DFT results

Q: What does r2SCAN give for WTi4N5 (space group I4/m, no. 87)?
A: The formation energy per atom is -1.6 eV atom⁻¹.

Task: estimate the r2SCAN result for GdY2Sc3O12 (space group Cm, no. 8).
Answer: formation energy per atom -3.0 eV atom⁻¹

Q: What does r2SCAN give for Ti2MgON2 (space group I4/mmm, no. 139)?
A: The formation energy per atom is -2.3 eV atom⁻¹.

Task: estimate the r2SCAN result for K2InCr2VS8 (space group C2/m).
Answer: formation energy per atom -1.0 eV atom⁻¹

Task: estimate the r2SCAN result for Er2Rb3SbS6 (space group C2/m, no. 12).
Answer: formation energy per atom -1.7 eV atom⁻¹

Q: What does r2SCAN+rVV10 give for As2S9 (space group C2221, no. 20)?
A: The formation energy per atom is 0.0 eV atom⁻¹.

Task: estimate the vdW-DF-cx result for ordered W0.5Mo0.5Te2 (space group Pnma, no. 62).
Answer: formation energy per atom -0.2 eV atom⁻¹

Q: What does r2SCAN give for W10Ge10Si9 (space group I4/mmm, no. 139)?
A: The formation energy per atom is -0.1 eV atom⁻¹.

Q: What does r2SCAN+U give for Cu2Ti8O17 (space group P-1)?
A: The formation energy per atom is -2.9 eV atom⁻¹.

Q: What does r2SCAN give for Mg5TeSe3S (space group P21)?
A: The formation energy per atom is -1.4 eV atom⁻¹.

Task: estimate the HSE06 result for BeCu2SiSeS3 (space group Pc, no. 7).
Answer: formation energy per atom -0.7 eV atom⁻¹

Q: What does r2SCAN give for Ni17Co16Lu15 (space group R-3m, no. 166)?
A: The formation energy per atom is -0.3 eV atom⁻¹.